RuCu3 in P4/mmm, +4.5% shear strain between [110] and [001] / PBEsol / average nearest-neighbor distance 2.484 Å / shortest bond length from Cu to its first coordination sphere 2.468 Å / maximum first-shell bond length around copper 2.692 Å